| compound | space group | method | theoretical least direct gap [eV] |
|---|---|---|---|
| Ba3ThSe7 | Imm2 | r2SCANh | 1.88 |